r²SCAN+rVV10 predicts that a cluster of 5 Au atoms on a single layer of 1T-SnS2 (non-reacted adsorption configuration) (remark: this method missed its lab check; the flat form isn't level) has a ΔE(upright or heaped − flat-lying) of -0.49 eV.